DFT results

Crystal  Symmetry  Method  Result
GdOsIrSi₂  I4̄m2, No. 119  r²SCAN  ρλ product along the least favorable axis 22.7 ×10⁻¹⁶ Ω m²
Ca₃In₂  C2/c, No. 15  r²SCAN  closest In–In contact distance 2.89 angstrom; nearest-neighbour Ca–In distance 3.22 angstrom
MnCrV₄O₁₂  P1, No. 1  r²SCAN+U  average spin moment per Mn atom including induced moments 5 μ_B; average spin moment per Cr atom including induced moments 3 μ_B
Y₂B₅  P2₁/c, No. 14  r²SCAN  density of states at the Fermi level 0.18 per eV per atom